DFT results

* NiGe2SeTe2 (space group I4/mmm): GGA-PBEsol (remark: not the ground state; doubtful) compression modulus 66 GPa
* CrLiRbO4 (space group P31c, no. 159): vdW-DF-cx heat of formation -2.3 eV per atom
* Ga3InLa4O12 (space group P-1, no. 2): r²SCANh computed electronic band gap 5.0 eV
* YbAsO4 (space group I4_1/amd, no. 141), +1.5% [001] uniaxial strain: GGA-PBEsol electron effective mass m* 0.41 m₀
* HfCu2P2 (space group P-3m1, no. 164), -0.5% equibiaxial strain in (0001): PET-OMAD-S (machine-learned potential) (remark: without LO-TO splitting) highest-frequency Γ mode without LO–TO splitting 371 cm^-1
* Pd3Ir4V (space group I4/mmm, no. 139), with the lattice vectors of VIr4Ni3: r²SCAN average distance from each atom to its closest neighbor 2.565 Å, mean Pd-site bond distance (CN = 12) 2.630 Å
* Mg2SnS3 (space group P3m1, no. 156): DFT-LDA mean atomic volume 25 Å³/atom
* ZnSn2PbTe4 (space group P2/m, no. 10): HSE DOS within ~0.2 eV of EF 0.101 states/eV per atom
* GaAlFe2K2H12 (space group C2, no. 5), +3% (001) biaxial strain, out-of-plane dimension fixed: HSE computed lowest direct band-gap energy E_dir 3.484 eV
* C2H9N4O4As (space group Cc, no. 9), at 1.5 GPa: rVV10 mean atomic volume 9 Å³/atom
* RhNiAl3 (space group P3m1, no. 156): PET-OMat-S (machine-learned potential) compression modulus 137 GPa
* Ag2SrGeS4 (space group Pmn2_1, no. 31), -1.5% equibiaxial strain in (100): HSE mean atomic volume 24 Å³/atom
* Pt2Nb3TaSi4 (space group Cm, no. 8): GGA-PBEsol mean atomic volume 15 Å³/atom
* NbLaO4 (space group I4_1/amd, no. 141): GGA-PBEsol (remark: doubtful) orientationally averaged effective hole mass (harmonic average) 1.627 m₀
* Hg2Mg2STe3 (space group R3m, no. 160): r²SCAN heat of formation -0.6 eV per atom
* UCo4In (space group F-43m): r²SCAN (remark: doubtful) DOS within ~0.2 eV of EF 1.165 states/eV per atom, spin polarization near the Fermi level -48.87 %, largest on-site spin moment 2.329 μ_B
* ZnCo2Mn (space group Fm-3m, no. 225): r²SCAN compression modulus 135 GPa
* AlYGeO5 (space group Pbam, no. 55), +4.5% equibiaxial strain in (010): r²SCAN unit-cell parameter a 7.573 Å, length of lattice vector b 8.087 Å, lattice parameter c 5.867 Å, density ρ 4.964 g/cm^3, average distance from each atom to its closest neighbor 1.907 Å, shortest Y–neighbor distance in the first coordination shell 2.217 Å
* Sc2Ge2Te7 (space group C2/m): GGA-PBEsol unit-cell parameter a 9.645 Å, length of lattice vector b 11.53 Å, lattice parameter c 6.645 Å, density ρ 5.137 g/cm^3, average distance from each atom to its closest neighbor 2.681 Å, β (conventional cell) 99.17 °
* ReCoSr2O6 (space group I4/m, no. 87): LAK (remark: doubtful) net magnetization 0.2 Bohr magnetons per atom
* TaTiW2 (space group Fm-3m): PET-MAD-S 1.6 (machine-learned potential) vL (polycrystal) 4.147 km s⁻¹, speed of sound (shear waves, polycrystal) 1.751 km s⁻¹, θD^el 231.5 K
* In4Cu2LuY (space group Amm2, no. 38): MACE-MPA-0 (machine-learned potential) shear modulus (VRH average) 29.99 GPa, VRH Young's modulus 79.02 GPa, Voigt-Reuss-Hill Poisson ratio ν_VRH 0.318, vL (polycrystal) 3.686 km s⁻¹, speed of sound (shear waves, polycrystal) 1.906 km s⁻¹, θD^el 228.9 K
* D022 Pd3Ta (space group I4/mmm, no. 139), +1.6% [100] uniaxial strain: GGA-PBEsol DOS within ~0.2 eV of EF 0.363 states/eV per atom, average Fermi velocity 5.230 10⁵ m/s, strain-induced change in total energy 1.987 meV per atom, σ (uniaxial, tension positive) 2.777 GPa
* Ti2W7 (space group P-3m1), +3.6% uniaxial strain along [1-100]: GGA-PBEsol mean atomic volume 16 Å³/atom
* Ho2CN2O2 (space group P-3m1, no. 164), at 20 GPa: GGA-PBEsol volume change -11.42 %
* Ta2Al3Y3O14 (space group C2, no. 5): r²SCAN computed electronic band gap 4.0 eV
* PtNiCo2W2Ti2 (space group Cmmm, no. 65), -0.5% equibiaxial strain in (001): HSE computed electronic band gap 0.0 eV
* Cu2Pt3Ba (space group P6/mmm, no. 191), +1.2% [0001] uniaxial strain: r²SCAN mean atomic volume 18 Å³/atom
* Al5Co6Ta (space group Cmmm, no. 65): GGA-PBEsol mean atomic volume 12 Å³/atom
* SiSe2 (space group P2_1/c, no. 14), with the lattice vectors of SiS2: GGA-PBEsol (remark: doubtful) orientationally averaged effective hole mass (harmonic average) 0.745 m₀
* PtLaSbO6 (space group P-31m, no. 162): GGA-PBEsol orientationally averaged effective hole mass (harmonic average) 2.574 m₀, relative energy E_rel (reference: P312 ordering) 52.14 meV per atom
* VHf2C2N (space group Imm2, no. 44): r²SCAN mean atomic volume 11 Å³/atom